## tetragonal (P42/nmc) ZrO2 with Ce on 12.5% of the cation sites, with the dopants filling adjacent cation planes in turn, normal to the polar phase's a axis, stress-free, Zr28Ce4O64 cell
r2SCAN+rVV10 results
average dynamical charge of Ce, Born (transverse): 5.37 e
average dynamical charge of Zr, Born (transverse): 5.52 e
average dynamical charge of O, Born (transverse): -2.75 e